{"compound": "rutile (titanium dioxide)", "system": "technetium substituting for titanium, charge -2, spin 3/2, about Cs symmetry, nucleus: Tc with 6 O at 1.97 to 2.06 Å, part of the defect and with the most spin", "method": "DD-PBE0 on HSE06 geometries", "remark": "not checked against measurements; this charge is never the stable one", "⁹⁹Tc nuclear quadrupole coupling constant (NQCC), eQV_zz/h [MHz]": -14.0}
{"compound": "α-alumina", "system": "technetium substituting for aluminum, charge +2, spin 1, about C1 symmetry, nucleus: Tc with 6 O at 1.85 to 1.99 Å, part of the defect and with the most spin", "method": "PBEsol on HSE06 geometries", "remark": "not checked against measurements; the sign means little, as η is near 1", "⁹⁹Tc nuclear quadrupole coupling constant (NQCC), eQV_zz/h [MHz]": 37.1}
{"compound": "carbon", "space_group": "Fd-3m", "system": "substitutional technetium impurity, charge +1, spin 1, about Td symmetry, nucleus: Tc with 12 C at 1.84 to 2.58 Å, part of the defect and with the most spin", "method": "HSE06 hybrid DFT", "remark": "not checked against measurements", "⁹⁹Tc nuclear quadrupole coupling constant (NQCC), eQV_zz/h [MHz]": 0.00}
{"compound": "rutile tin dioxide", "space_group": "P4₂/mnm", "system": "technetium substituting for tin, charge +1, spin 1, about C2h symmetry, nucleus: Tc with 6 O at 1.94 to 1.99 Å, part of the defect and with the most spin", "method": "PBEsol on HSE06 geometries", "remark": "not checked against measurements", "⁹⁹Tc nuclear quadrupole coupling constant (NQCC), eQV_zz/h [MHz]": 45.7}
{"compound": "antiferrodistortive strontium titanate", "system": "technetium substituting for titanium, charge +2, spin 1/2, about C1 symmetry, nucleus: Tc with 6 O at 1.82 to 1.98 Å, part of the defect and with the most spin", "method": "PBEsol on HSE06 geometries", "remark": "not checked against measurements; some of the distortion may be the host's own", "⁹⁹Tc nuclear quadrupole coupling constant (NQCC), eQV_zz/h [MHz]": -3.57}